Simulation summary

| compound | symmetry | theory | remark | ΔE$_{f}$ [eV per atom] |
|---|---|---|---|---|
| orthorhombic Nb5 Ru6 Ta1 | Immm, No. 71 | DFT-HSE06 | doubtful: it includes the strain energy of another functional's geometry | -0.5 |